| Crystal | System | Functional | Remark | ⟨d⟩ of the stretching bonds [Å] |
|---|---|---|---|---|
| amorphous SiO$_{2}$ surface with 4.1 OH groups per nm² | band of the symmetric Si-Cl stretch of Cl bonded to Si (mixed with the motion of the slab's own bonds; skeletal bend at Si bonded to three Cl and O; one mode per cell) at the reacting site before the step O-H* + O-SiCl3* → (O)2SiCl2* + HCl (earlier: SiCl4 binds at O-H and loses Cl as HCl), cell area 1.5 nm² | rev-vdW-DF2 | one small patch, and a learned potential made the glass | 2.036 |
| otherwise hydrogen-covered silicon (110) face | band of the Si-B stretch of BH2 bonded to Si (mixed with the motion of the slab's own bonds; one mode per cell) at the reacting site after the step BH3(g) → BH2* + H* (at two bonded surface atoms (bare Si and bare Si)), cell area 1.3 nm² | rev-vdW-DF2 | the product may have lower forms | 1.969 |